compound	case	functional	remark	result
dissociation of adsorbed Al(C2H5)2Cl into adsorbed Al(C2H5)Cl and C2H5 on the Al-terminated (110) surface of D0₂₃ ZrAl3	-	harmonic transition-state theory on rev-vdW-DF2	this method missed its lab check on barriers; no saddle was found on the path	lg(k_fwd/s⁻¹) at 200 °C 12.9; lg(k_fwd/s⁻¹) at 300 °C 13.0; lg(k_fwd/s⁻¹) at 400 °C 13.0; common logarithm of the rate constant of the back reaction in s⁻¹ per site, at 300 °C and unit coverages 11.5; log10 of the reactive sticking coefficient at 300 °C 0.0
reaction MoH2(EtCp)2* → MoH2(EtCp)* + (EtCp)* on Mo(110) precovered with 9.1 CO per nm²	surface cell area 1.75 nm²	harmonic transition-state theory on rev-vdW-DF2	this method missed its lab check on clean surfaces' barriers; an adsorbate's ring lies on the surface, and has nearly left its metal; an adsorbed state may be short-lived; the barrier may be far too high, as the path may not begin at the reactant's lowest pose; the barrier may be far too high, as the top wasn't joined to the reactant; no saddle, as the path falls straight to the products; may be too fast, as any rise to the separated fragments isn't counted	lg(k_fwd/s⁻¹) at 200 °C 1.6; lg(k_fwd/s⁻¹) at 300 °C 3.4; lg(k_fwd/s⁻¹) at 400 °C 4.7